First-principles data

1. stannite Ag₂ZnSnS₄, at 6 GPa: PET-OMAD-S (machine-learned potential) mean atomic volume 21 A^3/atom
2. WSSe (P3m1, #156), P3m1 chemical order, 33% hetero-pairs: HSE06+D3 mean atomic volume 19 A^3/atom